r²SCAN predicts that an Y$_{La}$ center in orthorhombic La$_{2}$Cu$_{2}$O$_{5}$ (Pbam, orthorhombic) (1 in 8) has a lattice constant a of 5.482 Å, a lattice constant b of 10.46 Å, a lattice constant c of 3.855 Å, a mean distance from the doped site to its 10 nearest neighbours of 2.583 Å and a change in volume per atom of -0.579 %.
GGA-PBEsol gives an Au$_{Sn}^{0}$ center (site 3 of 3) in hexagonal AuCu$_{6}$Sn$_{5}$ (P$\bar{6}$m2, hexagonal) (36-atom cell, from the pure elements) a defect formation energy of 0.61 eV.
r²SCAN gives monoclinic Sn$_{3}$SiGe$_{2}$N$_{8}$ (Cm, monoclinic) a hole mass (harmonic mean over directions) of 0.784 m_e, a shear modulus (Hill average) of 130.5 GPa, a Young's modulus (Hill average) of 325.5 GPa, an energy of mixing from Sn3Ge3N8 and Sn3Si3N8 in the Imm2 structure of -7.636 meV/atom, a Poisson's ratio (Hill average) of 0.247 and a Vickers hardness (empirical estimate) of 19.71 GPa.
HSE gives tetragonal Na$_{3}$BiO$_{4}$ (I4/mmm, tetragonal) an onset of strong absorption (10 per μm) of 2.863 eV, a reflectance at 589 nm of 14.13 %, a refractive index at 589 nm of 2.205, an extinction coefficient at 589 nm of 0.000, a refractive index at 193 nm of 1.895 and an extinction coefficient at 193 nm of 0.996.
GGA-PBEsol gives a Ru$_{Hf}^{0}$ center in cubic Hf$_{2}$Ru$_{6}$C (Fm$\bar{3}$m, cubic) (36-atom cell, from the pure elements) a defect formation energy of 1.78 eV.
HSE predicts that a Hg$_{Ga}$ center in orthorhombic CdGaNO (Pca2$_{1}$, orthorhombic) (1 in 8) has a substitution energy of 5.52 eV.
r²SCAN+D3(BJ) gives the neutral vanadium self-interstitial in monoclinic VAl$_{2}$Cl$_{8}$ (C2/c, monoclinic) (44-atom cell) a largest shift of a host atom of 0.889 Å.
GGA-PBEsol gives tetragonal MgY$_{2}$Ga$_{2}$ (P4/mbm, tetragonal) a density of states within about 0.4 eV of the Fermi level of 0.737 states/eV per atom.
GGA-PBEsol predicts that a neutral Hf vacancy (13-fold site) in Co2Hf3Si4 (C2/m) (27-atom cell, from the pure elements) has a defect formation energy of 3.32 eV.
HISS+SOC gives the (11$\bar{2}$0) surface plane of rhombohedral HgAsP (R3m, rhombohedral) (7.0 Å film) (remark: doubtful: it includes the strain energy of another functional's geometry) a surface energy of 0.26 J/m2.
LDA gives Mg2YCu9 (R-3m) (remark: doubtful: it includes the strain energy of another functional's geometry) an energy of formation of -0.17 eV/atom.
SOGGA predicts that a v$_{N}^{0}$ center (site 5 of 6) in trigonal HfZrTi$_{4}$N$_{6}$ (P3m1, trigonal) (48-atom cell) has a density of states within about 0.4 eV of the Fermi level of 0.393 states/eV per atom.